{"formula": "Hf2RhAl3", "sg": "R-3m", "xc": "r²SCAN+SOC", "density of states within about 0.4 eV of the Fermi level [states/eV per atom]": 0.674}
{"formula": "strontium palladium arsenide (SrPdAs)", "sg": "P6_3/mmc, No. 194", "case": "Co(Pd) center, sublattice concentration 1/8", "xc": "HSE", "remark": "doubtful", "density of states within about 0.4 eV of the Fermi level [states/eV per atom]": 0.246}
{"formula": "calcium yttrium nickel arsenide (CaYNi2As2)", "sg": "P-3m1, No. 164", "case": "Zr(Ca) center, sublattice concentration 1/4", "xc": "GGA-PBEsol", "density of states within about 0.4 eV of the Fermi level [states/eV per atom]": 0.499}
{"formula": "Ti-Ni-Cu compound TiNi5Cu2", "sg": "I4/mmm, No. 139", "case": "Vac(Cu)^{0} center, supercell of 32 atoms", "xc": "r²SCAN", "density of states within about 0.4 eV of the Fermi level [states/eV per atom]": 0.893}
{"formula": "Be-Ru compound Be2Ru", "sg": "P6_3/mmc, No. 194", "xc": "HSE", "density of states within about 0.4 eV of the Fermi level [states/eV per atom]": 0.469}
{"formula": "Ca2MgAg3Al4", "sg": "P-4m2", "case": "neutral Ag vacancy (5-fold site), 30-atom cell", "xc": "GGA-PBEsol", "density of states within about 0.4 eV of the Fermi level [states/eV per atom]": 0.524}
{"formula": "zirconium titanium niobium nitride (Zr2Ti2NbN5)", "sg": "R3m, No. 160", "case": "Nb(Zr)^{0} center (site 1 of 2), supercell of 40 atoms", "xc": "GGA-PBEsol", "remark": "doubtful: the cells may differ in a second way, such as a distortion that only some of them made, so their differences needn't come from the stated change", "density of states within about 0.4 eV of the Fermi level [states/eV per atom]": 0.387}
{"formula": "magnesium platinum silicide (Mg2Pt3Si)", "sg": "R-3m, No. 166", "xc": "r²SCAN", "remark": "doubtful: the average over energy may be far from the value at the Fermi level itself, and can even change the other way", "density of states within about 0.4 eV of the Fermi level [states/eV per atom]": 0.246}
{"formula": "Rh-Pt-Al compound Rh5PtAl6", "sg": "Cmmm, No. 65", "case": "Vac(Al)^{0} center (next to 6 Al, 2 Pt and 6 Rh), supercell of 36 atoms", "xc": "LDA", "density of states within about 0.4 eV of the Fermi level [states/eV per atom]": 0.286}
{"formula": "cesium copper sulfide (CsCu4S3)", "sg": "P4/mmm, No. 123", "case": "Vac(Cs)^{0} center, supercell of 32 atoms", "xc": "rev-vdW-DF2", "density of states within about 0.4 eV of the Fermi level [states/eV per atom]": 0.553}
{"formula": "Sc4BiSb2", "sg": "I-42d", "xc": "HSE", "density of states within about 0.4 eV of the Fermi level [states/eV per atom]": 0.842}
{"formula": "Gd-Ag-Cu compound GdAgCu4", "sg": "F-43m, No. 216", "xc": "optB88-vdW+U", "density of states within about 0.4 eV of the Fermi level [states/eV per atom]": 0.455, "spin polarisation near the Fermi level [%]": -4.90, "largest spin moment on one atom [μB]": 6.921}
{"formula": "LaRh2Cu4", "sg": "I4/mmm", "case": "Zr substituting for La, 1 in 4", "xc": "r²SCAN+D3(BJ)+SOC", "density of states within about 0.4 eV of the Fermi level [states/eV per atom]": 0.725}
{"formula": "tin indium oxide (SnInO4)", "sg": "I-4m2, No. 119", "case": "Pb(Sn) center, sublattice concentration 1/5", "xc": "GGA-PBEsol", "density of states within about 0.4 eV of the Fermi level [states/eV per atom]": 1.097}
{"formula": "yttrium zirconium tantalum nitride (Y3Zr3TaN8)", "sg": "R-3m, No. 166", "case": "Y(i)^{0} center, supercell of 60 atoms", "xc": "HSE", "remark": "doubtful", "density of states within about 0.4 eV of the Fermi level [states/eV per atom]": 0.122}
{"formula": "palladium copper fluoride (PdCuF6)", "sg": "R-3, No. 148", "xc": "r²SCAN", "density of states within about 0.4 eV of the Fermi level [states/eV per atom]": 0.281, "spin polarisation near the Fermi level [%]": -99.96, "largest spin moment on one atom [μB]": 0.899}